Calculated properties

Crystal & Space group & Case & Functional & Electric quadrupole interaction constant eQV_zz/h of O-17 [MHz] & net spin within the atom's Voronoi cell [electrons] \\
\hline
monoclinic hafnia & P2$_{1}$/c & Ba dopant on a Hf site complexed with a Ta dopant on a Hf site, charge -2, spin 1/2, about C1 symmetry, nucleus: O with 1 Hf at 1.99 Å, 1 Ta at 1.99 Å and 1 Ba at 2.55 Å, 1.99 Å from the atom with the most spin & r²SCAN on HSE06 geometries & -2.05 & 0.040 \\